Computed values

Crystal	Space group	Case	Functional	Remark	Result
tetragonal Ba2BiN6Sc	P4/mmm, no. 123	1:1 superlattice	DFT (PBEsol)	-	density of electronic states g(E) within roughly 0.4 eV on either side of the Fermi level 0.988 states/eV per atom
tetragonal GeNi2SiZr	I4mm, no. 107	1:1 superlattice	WC	-	density of electronic states g(E) within roughly 0.4 eV on either side of the Fermi level 0.624 states/eV per atom
AuCu2	Cmcm	-	DFT-LDA	-	density of electronic states g(E) within roughly 0.4 eV on either side of the Fermi level 0.288 states/eV per atom
hexagonal ReTe4W	P-6m2, no. 187	1:1 superlattice	DFT-LDA	-	density of electronic states g(E) within roughly 0.4 eV on either side of the Fermi level 0.568 states/eV per atom; max. atomic spin moment ms 0.000 Bohr magnetons; spin polarization near the Fermi level 2.14 %
ZrNb2N	P4/nmm	-	r2SCAN+SOC	-	density of electronic states g(E) within roughly 0.4 eV on either side of the Fermi level 0.734 states/eV per atom
PdAuSn8	P2/c	2 + 2 superlattice	mBEEF	-	density of electronic states g(E) within roughly 0.4 eV on either side of the Fermi level 0.389 states/eV per atom
trigonal TaTi	P-3m1, no. 164	4:4 superlattice	vdW-DF-C09	-	density of electronic states g(E) within roughly 0.4 eV on either side of the Fermi level 1.326 states/eV per atom
TaTiCo6	I4mm	1 + 1 superlattice	DFT (PBEsol)	-	density of electronic states g(E) within roughly 0.4 eV on either side of the Fermi level 1.258 states/eV per atom; spin polarization near the Fermi level -28.97 %; max. atomic spin moment ms 1.022 Bohr magnetons
orthorhombic CoMo2Rh	Pmmn, no. 59	-	DFT (PBEsol)	-	density of electronic states g(E) within roughly 0.4 eV on either side of the Fermi level 0.931 states/eV per atom
tetragonal Cr2LuO8Y	I-4m2, no. 119	1:1 superlattice	vdW-DF-cx	-	density of electronic states g(E) within roughly 0.4 eV on either side of the Fermi level 0.407 states/eV per atom; spin polarization near the Fermi level 92.48 %; max. atomic spin moment ms 0.858 Bohr magnetons
hexagonal BaCo3Pb2	P6/mmm, no. 191	-	LDA (VWN)	-	density of electronic states g(E) within roughly 0.4 eV on either side of the Fermi level 1.412 states/eV per atom
cubic Rh3Sb	Pm-3m, no. 221	-	OFR2	doubtful: the average over energy may be far from the value at the Fermi level itself, and can even change the other way	density of electronic states g(E) within roughly 0.4 eV on either side of the Fermi level 0.728 states/eV per atom